Q: What does LDA give for the (100) surface of Ti2SiGe (Pmn21) (7.3 Å film)?
A: The work function Φ is 4.20 eV.

Q: What does r2SCAN give for a (001)-oriented bcc columbium surface (16.5 Å film)?
A: The work function Φ is 3.51 eV.
In experiments on the (001) surface of Nb (Im-3m), the work function is 4.02 eV (bcc, single crystal, (001) face).

Q: What does PBEsol give for a (100)-oriented LaCu$_{2}$Si$_{2}$ surface (I4/mmm) (4.1 Å film)?
A: The work function Φ is 3.77 eV.

Task: estimate the PBE result for the (11-20) surface of MoSiC2 (R3m) (9.3 Å film).
Answer: work function Φ 4.57 eV

Q: What does LDA give for a (10-10) film of NbMo2 (about 12 Å thick ({211} on the underlying cubic axes), with Ta for the outermost Mo)?
A: The work function Φ is 3.57 eV.

Q: What does PBEsol give for V$_\text{In}$[0] (site 4 of 5) in a sheet of In$_{5}$GaSe$_{6}$ (36-atom cell) (remark: doubtful)?
A: The work function Φ is 5.70 eV.

Q: What does r2SCAN give for a (100)-oriented Hf$_{3}$Ge$_{2}$ surface (P4/mbm) (3.6 Å film)?
A: The work function Φ is 3.96 eV.

Task: estimate the PBEsol result for a (111)-oriented L12-ordered Fe$_{3}$Pt surface (10.6 Å film).
Answer: work function Φ 5.04 eV

Task: estimate the PBE result for a (111)-oriented α′-Ag$_{3}$In surface (Pm$\bar{3}$m) (9.8 Å film).
Answer: work function Φ 4.35 eV

Task: estimate the PW91 result for a (010)-oriented Ni$_{2}$GeSi surface (P2$_{1}$/m) (3.4 Å film).
Answer: work function Φ 4.50 eV

Task: estimate the PBE result for a (111)-oriented Al$_{3}$Ni surface (Pm$\bar{3}$m) (6.7 Å film).
Answer: work function Φ 4.16 eV

Q: What does PBE+SOC give for a (0001)-oriented trigonal tellurium surface (7.9 Å film)?
A: The work function Φ is 4.55 eV.
In the lab, Te (A8, P3121) shows a work function of 4.73 eV (thermionic).

Q: What does PW91 give for a (11$\bar{2}$0)-oriented CoCu surface (P$\bar{6}$m2) (8.6 Å film)?
A: The work function Φ is 4.52 eV.

Task: estimate the PBEsol result for a slab cut parallel to the (11$\bar{2}$0) plane of CoPdNi (about 8 Å thick).
Answer: work function Φ 4.64 eV

Task: estimate the PBE result for a slab cut parallel to the (0001) plane of RbSn$_{3}$ (about 8 Å thick, with Ba for the outermost Rb).
Answer: work function Φ 3.25 eV

Task: estimate the WC result for a (001)-oriented FeB-type titanium monosilicide surface (7.5 Å film).
Answer: work function Φ 4.10 eV

Task: estimate the r2SCAN+SOC result for the (101) surface of Th2Al (I4/mcm) (4.5 Å film).
Answer: work function Φ 3.23 eV

Q: What does PBE give for the (010) surface of W3Ge2Si4 (C2/m) (4.6 Å film)?
A: The work function Φ is 4.55 eV.

Task: estimate the PBE result for a (010)-oriented MoGeSi surface (Cmmm) (16.2 Å film).
Answer: work function Φ 4.32 eV

Q: What does PBEsol give for the (111) surface of Co3Pt (Pm-3m) (4.2 Å film)?
A: The work function Φ is 5.20 eV.

Task: estimate the PBE result for the (100) face of cuprostibite (dicopper antimonide) (6.1 Å film).
Answer: work function Φ 4.53 eV

Q: What does PBE+D3(BJ) give for a two-dimensional (2D) nanosheet of YCI (C2/m) (2 layers)?
A: The work function Φ is 4.36 eV.

Task: estimate the LDA result for the (001) surface of α-Bi2Pd (C2/m) (11.2 Å film).
Answer: work function Φ 4.42 eV

Q: What does r2SCAN give for a (110)-oriented V$_{2}$CN surface (P4/mmm) (4.1 Å film)?
A: The work function Φ is 3.67 eV.